Within r2SCAN-D4//ωB97X-D3(BJ), the dissociative attachment of a free electron to AlH$_2$Cl (gas phase, products AlHCl⁻ and H) (remark: not checked against measurements) is found to have a 0 K thermochemical threshold energy of 1.99 eV. A Hf atom (bonded to 7 O at 2.06 to 2.29 Å; 5.1 Å into the monoclinic HfO2(010) from the electrode's outer plane) in a stack of monoclinic HfO2(010) between Pt(111) electrodes was studied in r2SCAN ΔSCF (remark: atoms' shifts narrowly missed their lab check; one small model of the interface; the shift's zero is unsure by a few tenths of an eV; the frozen core made Hf's shifts 21% too large in test molecules), where its ΔE$_B$(Hf 4f) relative to the m-HfO$_2$(010) average taken 3–5.5 Å from the metal electrode equals 0.29 eV. an unsupported 6-cation-layer HfO$_2$ ($\bar{1}$11) slab cleaved from the monoclinic P21/c phase (Hf-site Al doping in the outermost metal layer, 2 Al and 1 vacant O site per 44 Å² of film, uncapped) was studied in r2SCAN+rVV10 (remark: not checked against measurements), where its mean effective co-ordination number of aluminum equals 4.0, its mean distance from Al to its bonded neighbours equals 1.801 Å, its average Bader charge of Al equals 2.48 e, its min. Al–Al pair distance equals 3.36 Å, its shortest Al–vacancy distance d(Al–V_O) equals 2.15 Å and its mean change of the bond vectors well away from the dopants equals 0.01 Å. The oxygen vacancy complexed with boron on the silicon site in sinoite (Si$_2$N$_2$O) (charge -1, atom: N with 1 B at 1.50 Å and 2 Si at 1.73 Å, 1.5 Å from the defect) was studied in r²SCAN (remark: the vacancy's electrons may be shared out unevenly), where its ground-state Bader charge of N equals -2.29 e and its defect-induced change in the Bader charge on nitrogen equals 0.02 e. the gas-phase reaction WBr5 → WBr4 + Br was studied in a collision-limit estimate on r2SCAN-D4//PBE0-D3(BJ) (remark: not checked against measurements; spin-orbit coupling is treated only roughly), where its common logarithm of an upper bound on the high-pressure-limit rate constant in s⁻¹ at 200 °C equals -6.3, its common logarithm of an upper bound on the high-pressure-limit rate constant in s⁻¹ at 300 °C equals -2.3 and its common logarithm of an upper bound on the high-pressure-limit rate constant in s⁻¹ at 400 °C equals 0.4. one Pd atom on free-standing graphene with a six-atom hole (one ring) whose 6 rim atoms each carry one H was studied in HSE06+rVV10 on r2SCAN+rVV10 geometries (remark: the same calculation in r2SCAN+rVV10 missed its lab check), where its E$_b$ at the lowest-energy site, relative to the free atom (positive = bound) equals 1.38 eV, its transition-state energy for penetration relative to the free atom equals -0.50 eV, its most favorable site energy, adatom on the perfect sheet as reference equals -0.20 eV and its energy change from an adatom on the pristine sheet to the transition state for crossing the sheet equals 0.69 eV. Within RPBE//r2SCAN+rVV10, the etch step (*O)Si(OH)3 + H2O(g) + NH3(g) → *OH + NH3(g) + Si(OH)4(g) (H2O breaking the last Si-O back bond, with NH3 as the proton's relay; once the site has reacted with 1 H2O) on α-quartz SiO$_2$(0001) slab at a geminal hydroxyl coverage of 9.7 OH/nm² (1.44 nm² surface cell) (remark: r2SCAN+rVV10 missed its lab check on barriers) is found to have a barrier height ΔE‡ above the adsorbed pre-reaction complex of 0.70 eV and a relative TS energy (separated reactants = 0) of 0.09 eV. Within rev-vdW-DF2, NO on Si-terminated CoSi$_2$(111) with 2.7 O atoms per nm² preadsorbed (surface cell area 1.12 nm²) (remark: the surface itself rearranges) is found to have a minimum adsorbate–surface N–Si distance of 1.84 Å, a minimum adsorbate–surface N–Co distance of 1.98 Å, a minimum adsorbate–surface O–Si distance of 1.76 Å and an adsorbate N–O bond length of 1.46 Å. a V_O in a stack of (001) m-HfO$_2$ between (001) TaC electrodes (mixed Hf/Ta site (2 Hf, 1 Ta), 2.1 Å from the electrode's outermost plane at interface 1, 7.5×10¹³ cm⁻²) was studied in HSE06 (remark: one site in one model; includes another atom's leaving its site; only its sign was checked against measurements), where its electron injection barrier shift (positive = EWF increase) equals 0.00 eV. One Kr atom in Si$_3$N$_4$ in non-crystalline form (site of lowest insertion energy in one supercell, nearest atom of the unperturbed glass 2.24 Å from its center, tightest contact Kr–N 2.58 Å) was studied in r2SCAN on r2SCAN+rVV10 geometries (remark: not checked against measurements; a learned potential made the glass), where its E$_{sol}$ (vs. free gas, < 0 if bound) equals 3.99 eV. Within PBEsol, monolayer GeSe (SnS type) (at +2% strain along the zigzag axis with the other axis held, uniform polarization reversal at fixed lattice) (remark: not checked against measurements) is found to have an activation barrier for polarization switching of 11.46 meV per 4-atom cell. Within r2SCAN-D4//ωB97X-D3(BJ), the gas-phase dissociation HiPr-fmd → (CH3)2CHNCHNH + iPr (parent molecule: N,N'-diisopropylformamidine) (remark: not checked against measurements) is found to have a BDE(0 K) of 3.05 eV. the 180° (100) wall between ferroelectric domains of Pca21 orthorhombic Hf$_{0.5}$Zr$_{0.5}$O$_2$ (with the tetragonal pattern kept and the polar layers in register, cations ordered in planes that alternate along c) was studied in r2SCAN+rVV10 (remark: not checked against measurements), where its calculated electronic band gap (of a single domain, on the supercell's k-mesh) equals 4.51 eV, its calculated electronic band gap (with the walls, on the supercell's k-mesh) equals 4.22 eV, its ΔE$_v$ (relative to single domain) equals 0.17 eV and its conduction band offset relative to a single domain equals -0.12 eV. The reaction O-Ga(NMe2)2* + H2O → O-Ga(NMe2)(OH)* + HNMe2 (co-reactant's ligand exchange; following O-H* + Ga(NMe2)3 → O-Ga(NMe2)2* + HNMe2; the grafted Ga is bonded to one O and one OH of the surface) on amorphous InGaZnO4 with 6.9 OH per nm² (1.16 nm² cell) was studied in transition-state theory on ωB97M-V//r2SCAN+rVV10 (remark: r2SCAN+rVV10 missed its lab check on barriers; a higher saddle may lie on the way; a lower path may exist; one patch of a glass that a learned potential made), where its log10(k/s⁻¹) from the adsorbed state at 300 °C equals 6.7 and its log10(k/s⁻¹) from the adsorbed state at 400 °C equals 7.6. Within rev-vdW-DF2//r2SCAN+rVV10, the etch step (*Si)GeF3 + HF(g) + H2O(g) → *SiH + GeF4(g) + H2O(g) (HF breaking the last Ge-Si back bond, with H2O as the proton's relay; once the site has reacted with 2 HF) on (100)-(2×1) Si$_{0.5}$Ge$_{0.5}$ with one H on each dimer atom (initial first coordination shell of one Ge: F at 1.72, 1.74, 1.74 Å and Si at 2.39 Å, in-plane cell area 1.22 nm²) (remark: r2SCAN+rVV10 missed its lab check on barriers; one random arrangement of the alloy) is found to have a barrier height measured from the adsorbed state of 2.02 eV, a transition-state energy vs. reactants at infinite separation of 1.20 eV and a reverse activation barrier relative to the adsorbed products of 0.83 eV. Within PBE0-D3(BJ)//ωB97X-D3(BJ), the gas-phase dissociation TaF2(OH) → TaF(OH) + F (remark: not checked against measurements; a ground state's spin is unsure) is found to have a BDE(0 K) of 6.37 eV.